According to DFT-PBE, TaNbV2O10 in Pm (-0.5% biaxial strain in the (100) plane) has a maximum first-shell bond length around vanadium of 1.991 Å and an out-of-plane strain normal to (100) of 0.122 %. According to PBE+D3(BJ), GaVTe₄ in #10 (uniaxial strain ε = -0.5% along [001]) has a maximum first-shell bond length around vanadium of 2.715 Å. According to DFT-PBE, NbV in #65 has a maximum first-shell bond length around vanadium of 3.210 Å. According to PBE+D3(BJ), VOF3 in P21/c (+0.75% biaxial strain in the (010) plane) has a maximum first-shell bond length around vanadium of 1.884 Å and an out-of-plane strain normal to (010) of -0.449 %. At the DFT-r2SCAN level, Ta₂NbVO₁₀ in #6 (-0.8% isotropic strain within the (001) plane) shows a maximum first-shell bond length around vanadium of 2.048 Å and an out-of-plane strain normal to (001) of 0.685 %. At the DFT-PBE level, Ti3VSi4 in Pmmm (-3% biaxial strain in the (010) plane) shows a maximum first-shell bond length around vanadium of 2.847 Å and an out-of-plane strain normal to (010) of 3.048 %. At the rVV10 level, VSnSe4 in P2/m (-4.5% uniaxial strain along [010]) shows a maximum first-shell bond length around vanadium of 2.537 Å and a mean lateral strain ε_lat of 1.505 %. According to DFT-r2SCAN, Zr2V3W4Mo in Cmm2 (+3% uniaxial strain along [010]) has a maximum first-shell bond length around vanadium of 3.152 Å and a mean lateral strain ε_lat of -0.849 %. At the DFT-r2SCAN level, TaVO5 in P21/m (at 3 GPa) shows a maximum first-shell bond length around vanadium of 1.984 Å and a ΔV/V0 of -1.740 %. At the DFT-PBEsol level, V₂SeS in #12 (uniaxial strain ε = -1.5% along [010]) shows a maximum first-shell bond length around vanadium of 2.743 Å and a mean lateral strain ε_lat of 0.369 %. According to DFT-PBE, HfV₂MoN₄ in #10 (-0.8% isotropic strain within the (001) plane) has a maximum first-shell bond length around vanadium of 2.195 Å and an out-of-plane strain normal to (001) of 0.390 %. According to PBE+D3(BJ), W₃VS₈ in #25 (uniaxial strain ε = -1.6% along [100]) has a maximum first-shell bond length around vanadium of 2.366 Å and a mean lateral strain ε_lat of 0.263 %.